Computed values

BCa7Fe8O48Te8 in P1; r2SCAN+U; mass per unit volume: 4.60 g/cc; decomposition energy ΔE_d (compound minus competing phases): 69 meV/atom
CuO2Ra in P4_2/mmc; r2SCAN+U; mass per unit volume: 8.34 g/cc; decomposition energy ΔE_d (compound minus competing phases): 49 meV/atom
Hf3O10Se2Zr3 in P2_1/c; r2SCAN+rVV10; mass per unit volume: 8.23 g/cc; decomposition energy ΔE_d (compound minus competing phases): 19 meV/atom; cohesive energy: 7.44 eV/atom
Al7N12Sc18 in P-62m; r²SCAN; mass per unit volume: 3.64 g/cc; cohesive energy: 5.72 eV/atom; total density of states (TDOS) at E_F: 0.283 per eV per atom
Li2ScHfN3 in P2/m; r²SCAN; mass per unit volume: 6.43 g/cc; decomposition energy ΔE_d (compound minus competing phases): 3 meV/atom; cohesive energy: 5.58 eV/atom
Al3HgLiO12Si3 in P-1; r²SCAN; mass per unit volume: 4.54 g/cc; decomposition energy ΔE_d (compound minus competing phases): 45 meV/atom; cohesive energy: 5.84 eV/atom
LiLu2Te4 in R-3m; r2SCAN+rVV10; mass per unit volume: 6.80 g/cc; decomposition energy ΔE_d (compound minus competing phases): 94 meV/atom; cohesive energy: 4.24 eV/atom; total density of states (TDOS) at E_F: 0.36 per eV per atom
CaCu2O4 in P4/mnc; r²SCAN; mass per unit volume: 4.38 g/cc; decomposition energy ΔE_d (compound minus competing phases): 155 meV/atom; cohesive energy: 4.38 eV/atom
Na2O24Sr10Zn12 in P1; r²SCAN; mass per unit volume: 5.28 g/cc; decomposition energy ΔE_d (compound minus competing phases): 52 meV/atom; cohesive energy: 4.31 eV/atom
thallium gallium diselenide in I4/mcm; r2SCAN+rVV10; mass per unit volume: 6.94 g/cc; decomposition energy ΔE_d (compound minus competing phases): -81 meV/atom; cohesive energy: 3.37 eV/atom; vs expt.: density 6.72 g/cm³ (TlSe type, high-pressure form II, directly measured density)
Na4Se5Zn3 in Pnma; r²SCAN; mass per unit volume: 4.19 g/cc; decomposition energy ΔE_d (compound minus competing phases): -6 meV/atom; cohesive energy: 2.86 eV/atom
AgNb3O12Th2 in C2/c; r²SCAN; mass per unit volume: 7.16 g/cc; decomposition energy ΔE_d (compound minus competing phases): 6 meV/atom; cohesive energy: 6.89 eV/atom
orthorhombic copper germanate; r²SCAN; mass per unit volume: 5.03 g/cc; decomposition energy ΔE_d (compound minus competing phases): 36 meV/atom; cohesive energy: 4.62 eV/atom; vs expt.: density 5.1 g/cm³ (300 K)
Co5Ga6Mn in Immm; r²SCAN; mass per unit volume: 8.82 g/cc; decomposition energy ΔE_d (compound minus competing phases): 42 meV/atom; cohesive energy: 3.83 eV/atom; total density of states (TDOS) at E_F: 0.31 per eV per atom
Mg11O48RuW12 in P2; r2SCANh; mass per unit volume: 7.09 g/cc; decomposition energy ΔE_d (compound minus competing phases): 51 meV/atom
N4YZr3 in Pm-3m; r²SCAN; mass per unit volume: 6.90 g/cc; decomposition energy ΔE_d (compound minus competing phases): 51 meV/atom; cohesive energy: 6.96 eV/atom; total density of states (TDOS) at E_F: 0.28 per eV per atom
CaHfO5Si in C2/c; r²SCAN; mass per unit volume: 5.36 g/cc; decomposition energy ΔE_d (compound minus competing phases): 8 meV/atom; cohesive energy: 6.88 eV/atom
AcAs2Pt2 in Pnma; r²SCAN; mass per unit volume: 11.87 g/cc; decomposition energy ΔE_d (compound minus competing phases): 45 meV/atom; cohesive energy: 5.16 eV/atom; total density of states (TDOS) at E_F: 0.35 per eV per atom
Al2MnRh in I4/mmm; r²SCAN; mass per unit volume: 6.45 g/cc; decomposition energy ΔE_d (compound minus competing phases): 52 meV/atom; cohesive energy: 4.66 eV/atom; total density of states (TDOS) at E_F: 0.38 per eV per atom
AlNaRh2 in Fm-3m; r²SCAN; mass per unit volume: 7.49 g/cc; decomposition energy ΔE_d (compound minus competing phases): 329 meV/atom; cohesive energy: 4.14 eV/atom; total density of states (TDOS) at E_F: 0.51 per eV per atom
CsGaTe2 in I-42d; r2SCAN+rVV10; mass per unit volume: 4.92 g/cc; decomposition energy ΔE_d (compound minus competing phases): 61 meV/atom; cohesive energy: 3.04 eV/atom
Pt6CuGa in Fm-3m; r²SCAN; mass per unit volume: 18.41 g/cc; decomposition energy ΔE_d (compound minus competing phases): 35 meV/atom; cohesive energy: 5.38 eV/atom; total density of states (TDOS) at E_F: 0.99 per eV per atom
BF6Ni in C2/m; r2SCAN+rVV10; mass per unit volume: 3.46 g/cc; decomposition energy ΔE_d (compound minus competing phases): 41 meV/atom; cohesive energy: 4.53 eV/atom
Hf5Pb2H4 in I4/mmm; r²SCAN; mass per unit volume: 11.96 g/cc; cohesive energy: 4.56 eV/atom; total density of states (TDOS) at E_F: 0.326 per eV per atom
carbon in Immm; r2SCAN+rVV10; mass per unit volume: 1.95 g/cc; decomposition energy ΔE_d (compound minus competing phases): 426 meV/atom; cohesive energy: 7.28 eV/atom; vs expt.: density 2.25 g/cm³ (3D-polymerized body-centred orthorhombic, phase C, polycrystal, quenched from 13 GPa, 670 K, direct density measurement); C (diamond, Fd-3m): cohesive energy 170.9 kcal/mol, or 7.411 eV per atom (heat of sublimation)
LuSb3Se6 in P21/c; r2SCAN+rVV10; mass per unit volume: 5.98 g/cc; decomposition energy ΔE_d (compound minus competing phases): 30 meV/atom; cohesive energy: 3.63 eV/atom
Bi15CoNi24S16 in Pm; r2SCAN+rVV10; mass per unit volume: 8.51 g/cc; cohesive energy: 4.06 eV/atom; total density of states (TDOS) at E_F: 0.33 per eV per atom
half-Heusler CoGeNb; GGA-PBEsol; mass per unit volume: 8.30 g/cc; decomposition energy ΔE_d (compound minus competing phases): -151 meV/atom
AsKMo2O12V2 in P1; r2SCAN+rVV10; mass per unit volume: 3.77 g/cc; decomposition energy ΔE_d (compound minus competing phases): 68 meV/atom; cohesive energy: 5.51 eV/atom
Mo3N2 in P63/mmc; r²SCAN; mass per unit volume: 9.38 g/cc; decomposition energy ΔE_d (compound minus competing phases): 1 meV/atom; cohesive energy: 5.73 eV/atom; total density of states (TDOS) at E_F: 0.48 per eV per atom
B2CaN4Sr2 in R-3m; r²SCAN; mass per unit volume: 3.51 g/cc; decomposition energy ΔE_d (compound minus competing phases): -8 meV/atom; cohesive energy: 5.46 eV/atom
Li8OS3 in I4/mmm; r²SCAN; mass per unit volume: 1.74 g/cc; decomposition energy ΔE_d (compound minus competing phases): 81 meV/atom; cohesive energy: 3.57 eV/atom